non-crystalline In–Ga–Zn oxide with [In]:[Ga]:[Zn] = 1:4:1, Ga atom (bonded to 4 O; 3.60 Å from the defect) at interstitial H (charge -1; as a hydroxyl; nearest metals Ga at 2.2 Å, Ga at 2.7 Å, Ga at 2.7 Å, Ga at 2.8 Å and In at 3.0 Å)
functional: HSE06 on r2SCAN geometries
remark: such values missed their lab check; a learned potential made the glass; metals trap two of the electrons, and in HSE06 such forms are almost never as stable as charge +1; includes a lasting rearrangement of the glass; the sign means little, as η is near 1
C_Q (e²qQ/h) of ⁷¹Ga: 7.9 MHz

amorphous In-Ga oxide (In:Ga = 1:5), Ga atom (bonded to 5 O; to 6 O without the defect; 1.96 Å from the defect) at an O vacancy (charge 0; the missing O was bonded to 3 Ga; nearest metals Ga at 1.5 Å, Ga at 2.0 Å, Ga at 2.1 Å, In at 3.5 Å and Ga at 3.7 Å)
functional: LAK on r2SCAN geometries
remark: such values missed their lab check; a learned potential made the glass
C_Q (e²qQ/h) of ⁷¹Ga: 11.4 MHz

non-crystalline In–Ga–Zn oxide with [In]:[Ga]:[Zn] = 2:3:1, Ga atom (bonded to 5 O at 1.89 to 2.19 Å), defect-free, quenched sample 5
functional: DFT-r2SCAN
remark: such values missed their lab check; a learned potential made the glass
C_Q (e²qQ/h) of ⁷¹Ga: -7.6 MHz
EFG asymmetry parameter η: 0.77

amorphous In-Ga oxide (In:Ga = 1:2), Ga atom (bonded to 5 O; 3.91 Å from the defect) at an O vacancy holding one H (charge -1; as H on metal; the missing O was bonded to 1 In and 3 Ga; nearest metals Ga at 1.7 Å, Ga at 1.9 Å, Ga at 2.2 Å, In at 2.5 Å and Ga at 3.4 Å)
functional: DFT-r2SCAN
remark: such values missed their lab check; a learned potential made the glass; it may ionize in a larger cell; metals trap two of the electrons, and in HSE06 such forms are almost never as stable as charge +1
C_Q (e²qQ/h) of ⁷¹Ga: 15.3 MHz
EFG asymmetry parameter η: 0.80

a-Ga-Zn-O (cation ratio Ga:Zn = 5:1), Ga atom (bonded to 4 O at 1.81 to 1.86 Å) (the higher in coupling of 2 such), defect-free, quenched sample 5
functional: DFT-r2SCAN
remark: such values missed their lab check; a learned potential made the glass
C_Q (e²qQ/h) of ⁷¹Ga: 15.7 MHz
EFG asymmetry parameter η: 0.36

amorphous Ga2O3 (a-Ga2O3), Ga atom (bonded to 4 O at 1.79 to 1.92 Å), defect-free, quenched sample 7
functional: DFT-r2SCAN
remark: such values missed their lab check; a learned potential made the glass
C_Q (e²qQ/h) of ⁷¹Ga: -19.1 MHz
EFG asymmetry parameter η: 0.61

amorphous Ga-Zn oxide (Ga:Zn = 2:1), Ga atom (with a share of the trapped electrons; neighbours O at 1.95, 1.97 and 2.03 Å; nearest metal Zn at 2.41 Å; 1.56 Å from the defect) at an O vacancy (charge 0; the missing O was bonded to 2 Ga and 1 Zn; nearest metals Zn at 1.3 Å, Ga at 1.6 Å, Ga at 2.8 Å, Ga at 3.2 Å and Ga at 3.5 Å)
functional: LAK on r2SCAN geometries
remark: such values missed their lab check; a learned potential made the glass; includes a lasting rearrangement of the glass
C_Q (e²qQ/h) of ⁷¹Ga: -32.6 MHz
EFG asymmetry parameter η: 0.17